Computed values

According to PBEsol+D3, the (11-20) surface of InAl2BP4 [P3m1] (9.4 Å film) (remark: doubtful: it includes the strain energy of another functional's geometry) has a surface energy per unit area of 0.58 J m-2. At the r²SCAN+D3(BJ) level, Zr-site La (La_Zr) in monoclinic Zr2TiSe6 [C2/m, monoclinic] (1 in 6) shows an electronic density of states near the Fermi level (within about 0.4 eV) of 0.246 states/eV per atom.